DFT (r2SCAN) run on BaMn2O3 [Immm] finished: net moment = 0.0 μB/atom
DFT (r2SCAN) run on Pt2Si [I4/mmm] finished: net moment = 0.0 μB/atom